Simulation summary

* wurtzite AlN (P63mc), Li on Al's site next to O on N's site, charge 0, spin 1/2, about Cs symmetry, nucleus: N with 3 Al at 1.82 to 1.85 Å and 1 Li at 1.92 Å, 3.31 Å from the atom with the most spin, mean of 2 alike: r2SCAN on HSE06 geometries net spin on the atom (in its Voronoi cell) 0.064 electrons
* rutile germania, Pt_Ge, charge +1, spin 1/2, about D2h symmetry, nucleus: Ge with 6 O at 1.85 to 1.92 Å, 2.94 Å from the atom with the most spin, mean of 2 alike: r2SCAN on HSE06 geometries net spin on the atom (in its Voronoi cell) -0.002 electrons
* monoclinic hafnia (No. 14), (Ca_Hf–C_O) defect complex, charge -1, spin 1/2, on the O site with 3 Hf at a mean 2.08 Å, about C1 symmetry, nucleus: Hf with 7 O at 2.04 to 2.23 Å, 3.11 Å from the atom with the most spin: PBEsol on HSE06 geometries net spin on the atom (in its Voronoi cell) 0.012 electrons
* 4H-silicon carbide (No. 186), defect pair of a vanadium-on-silicon substitution and a fluorine-on-carbon substitution, 4H polytype, charge -1, spin 3/2, on the hexagonal site of Si and the quasi-cubic site of C, about Cs symmetry, nucleus: Si with 4 C at 1.84 to 1.91 Å, 3.17 Å from the atom with the most spin, mean of 2 alike: r2SCAN on HSE06 geometries net spin on the atom (in its Voronoi cell) 0.013 electrons
* zinc-blende GaP (F-43m), Au on Ga's site, charge +1, spin 3/2, about Td symmetry, nucleus: Ga with 4 P at 2.35 to 2.37 Å, 3.85 Å from the atom with the most spin, mean of 12 alike: HSE06 (remark: the ground state is unsure) net spin on the atom (in its Voronoi cell) 0.015 electrons, net s spin on the atom (in its PAW sphere) -0.002 electrons, net p spin on the atom (in its PAW sphere) 0.007 electrons, net d spin on the atom (in its PAW sphere) 0.011 electrons
* C (Fd-3m), Ge on C's site next to Mg on C's site, charge +1, spin 1/2, about Cs symmetry, nucleus: C with 4 C at 1.52 to 1.55 Å, 2.31 Å from the atom with the most spin, mean of 2 alike: r2SCAN on HSE06 geometries net spin on the atom (in its Voronoi cell) 0.033 electrons
* hexagonal lanthana (No. 164), (V_O–Al_La) defect complex, charge -1, spin 1/2, on the O site with 4 La at a mean 2.39 Å, about Cs symmetry, nucleus: La with 6 O at 2.38 to 2.84 Å, with the most spin, mean of 2 alike: HSE06 net spin on the atom (in its Voronoi cell) 0.169 electrons, net s spin on the atom (in its PAW sphere) 0.002 electrons, net p spin on the atom (in its PAW sphere) 0.007 electrons, net d spin on the atom (in its PAW sphere) 0.056 electrons, net f spin on the atom (in its PAW sphere) 0.011 electrons
* HfZrO4 (HZO) (No. 7), (Ti_Hf–Al_Hf) defect complex, polar orthorhombic phase, Hf and Zr in alternate (001) planes, charge 0, spin 1/2, about C1 symmetry, nucleus: Ti with 7 O at 1.84 to 2.71 Å, part of the defect, 2.71 Å from the atom with the most spin: PBEsol on HSE06 geometries (remark: a lower, rearranged state exists) net spin on the atom (in its Voronoi cell) -0.004 electrons
* B1 magnesium oxide, (N_O–F_O) defect complex, charge +1, spin 1/2, about C2 symmetry, nucleus: O with 6 Mg at 2.09 to 2.11 Å, 3.02 Å from the atom with the most spin, mean of 2 alike: r2SCAN on HSE06 geometries net spin on the atom (in its Voronoi cell) 0.008 electrons
* wurtzite GaN (P63mc), F on N's site next to Fe on Ga's site, charge +1, spin 2, about Cs symmetry, nucleus: Fe with 3 N at 1.94 to 1.95 Å, part of the defect and with the most spin: r2SCAN on HSE06 geometries net spin on the atom (in its Voronoi cell) 3.556 electrons
* monoclinic ZrO2 (P21/c), Se on O's site, charge +3, spin 1/2, on the O site with 3 Zr at a mean 2.09 Å, about C1 symmetry, nucleus: Zr with 7 O at 2.03 to 2.30 Å and 1 Se at 3.54 Å, 3.54 Å from the atom with the most spin: r2SCAN on HSE06 geometries (remark: this charge is never the stable one) net spin on the atom (in its Voronoi cell) 0.005 electrons
* HfSiO4 (hafnium silicate) (No. 141), (V_O–Si_Hf) defect complex, charge -1, spin 1/2, about C1 symmetry, nucleus: Hf with 7 O at 2.06 to 2.32 Å, 3.92 Å from the atom with the most spin: r2SCAN on HSE06 geometries net spin on the atom (in its Voronoi cell) 0.013 electrons